DFT results

[r²SCAN+rVV10] GaBi (P21/m): average Bader charge of Ga = 0.03 e, average Bader charge of Bi = -0.03 e
[r2SCAN] Ca2Au3In6 (P-62m): bulk modulus K = 62 GPa
[r2SCAN] MgZrPt (Pnma): 400–700 nm absorption cross section per volume of a sphere in water in the small-particle limit = 19 μm²/μm³, 700–1350 nm absorption cross section per volume of a sphere in water in the small-particle limit = 5.1 μm²/μm³
[r2SCAN] La6Pt2AuN (P21/c): average Bader volume of La = 26.3 Å3, average Bader volume of Pt = 36.2 Å3, average Bader volume of Au = 33.9 Å3, average Bader volume of N = 15.8 Å3